Formula, Space group, Case, Theory, Density of states within about 0.4 eV of the Fermi level [states/eV per atom]
Sc8AsPS4, #38, -, DFT (PBEsol), 0.584
Ba7Al4Ge9, #42, -, optB88-vdW, 0.345
Hf3Ta4C7, P1, "neutral C vacancy (site 5 of 7), 42-atom cell", HSE06 hybrid DFT, 0.219
Hf2Ni12Si7, #147, "Ge_Si (6-fold site), 1 in every 14 substituted", DFT (PBEsol), 0.503